lutetium and tantalum co-doped HfO$_2$, monoclinic P21/c polymorph, 12.5% and 12.5% of cation sites respectively (stress-free, one quasi-random Hf24Lu4Ta4O64 cell) was studied in r²SCAN (remark: not checked against measurements), where its energy relative to the polar Pca21 phase equals -48.3 meV per formula unit. Within r²SCAN, antipolar orthorhombic (Pbca) ZrO2 with Gd on 12.5% of the cation sites, Si on 6.25% of the cation sites and compensating vacancies on 3.12% of the O sites (stress-free, one quasi-random Zr26Gd4Si2O62 cell) (remark: not checked against measurements; the polar phase is strongly distorted) is found to have an energy relative to the polar Pca21 phase of 1.2 meV per formula unit. antipolar orthorhombic (Pbca) Hf0.5Zr0.5O2 with Gd on 12.5% of the cation sites and Ta on 12.5% of the cation sites (stress-free, one quasi-random Hf12Zr12Gd4Ta4O64 cell) was studied in r²SCAN (remark: not checked against measurements), where its energy relative to the polar Pca21 phase equals -8.7 meV per formula unit. Within GGA-PBEsol, orthorhombic antipolar Hf$_{0.5}$Zr$_{0.5}$O$_2$ (space group No. 61, Pbca) containing scandium on 12.5% and niobium on 12.5% of its cation sites (stress-free, one quasi-random Hf12Zr12Sc4Nb4O64 cell) (remark: not checked against measurements) is found to have an energy relative to the polar Pca21 phase of -13.0 meV per formula unit. monoclinic (P21/c) HfO$_2$ with Gd on 6.25% and Ti on 3.12% of cation sites and compensating vacancies on 1.56% of O sites (stress-free, one quasi-random Hf29Gd2TiO63 cell) was studied in GGA-PBEsol (remark: not checked against measurements), where its energy relative to the polar Pca21 phase equals -53.2 meV per formula unit. Within HSE06 on r2SCAN+rVV10 geometries, the P21/c monoclinic phase of ZrO$_2$ with Mg dopants at 9.38% of cation sites and charge-neutralizing O vacancies at 4.69% of sites (stress-free, one quasi-random Zr29Mg3O61 cell) (remark: not checked against measurements; a more distorted form of the stress-free polar phase is lower) is found to have an energy relative to the polar Pca21 phase of -56.6 meV per formula unit. baddeleyite-type (P21/c) ZrO$_2$ with Sn substituting 3.12% of the cations and uncompensated vacancies on 1.56% of the O sites (stress-free, one quasi-random Zr31SnO63 cell) was studied in DFT-LDA (remark: not checked against measurements), where its energy relative to the polar Pca21 phase equals -28.0 meV per formula unit. Lu-Ta co-doped Pbcn HfO$_2$ (3.12 cat.% Lu, 3.12 cat.% Ta) (stress-free, one quasi-random Hf30LuTaO64 cell) was studied in r2SCAN+rVV10 (remark: not checked against measurements), where its energy relative to the polar Pca21 phase equals 62.5 meV per formula unit. Within r²SCAN, antipolar orthorhombic (Pbca) ZrO2 with Y on 12.5% of the cation sites and compensating vacancies on 3.12% of the O sites, with the dopants filling adjacent cation planes in turn, normal to the polar phase's b axis (stress-free, Zr28Y4O62 cell) (remark: not checked against measurements; the polar phase is strongly distorted) is found to have an energy relative to the polar Pca21 phase of 0.8 meV per formula unit. monoclinic (P21/c) HfO2 with Lu on 12.5% of the cation sites and Nb on 12.5% of the cation sites (stress-free, one quasi-random Hf24Lu4Nb4O64 cell) was studied in r2SCAN+rVV10 (remark: not checked against measurements), where its energy relative to the polar Pca21 phase equals -30.3 meV per formula unit. tetragonal (P42/nmc) Hf0.5Zr0.5O2 with Sm on 6.25% of the cation sites and compensating vacancies on 1.56% of the O sites (stress-free, one quasi-random Hf15Zr15Sm2O63 cell) was studied in r²SCAN (remark: the same calculation in r2SCAN+rVV10 missed its lab check; the tetragonal cell is distorted, and is tetragonal only on average), where its energy relative to the polar Pca21 phase equals 17.5 meV per formula unit. Within HSE06 on r2SCAN+rVV10 geometries, yttrium and tantalum co-doped Hf$_{0.5}$Zr$_{0.5}$O$_2$, monoclinic P21/c polymorph, 3.12% and 3.12% of cation sites respectively (stress-free, one quasi-random Hf15Zr15YTaO64 cell) (remark: not checked against measurements) is found to have an energy relative to the polar Pca21 phase of -61.6 meV per formula unit.